DFT results

| crystal | system | theory | remark | surface-normal component of the infrared intensity per cell [km/mol] |
|---|---|---|---|---|
| Si(100)-(2×1), with one NH2 and one H on each dimer, and every NH2 on the same side of the row | band of the bend of SiH bonded to three Si (4 modes per cell) at the reacting site after the step N-H* + MoO2Cl2 → N-MoO2Cl* + HCl, 1.2 nm² cell | GGA-PBEsol | not checked against measurements; the product may have lower forms | 1.6 |
| amorphous SiO₂ with 4.1 OH/nm² | band of the bend of OH bonded to Si (mixed with the Si-O stretch of OH bonded to Si; motion of the slab's own bonds; the 3rd highest in wavenumber of 3 such; one mode per cell) at the reacting site before the step O-H* + Si(nPr)(OMe)3 → O-Si(nPr)(OMe)2* + MeOH, 1.5 nm² cell | GGA-PBEsol | not checked against measurements; one small patch, and a learned potential made the glass; less sure, as it couples to atoms that were held | 23 |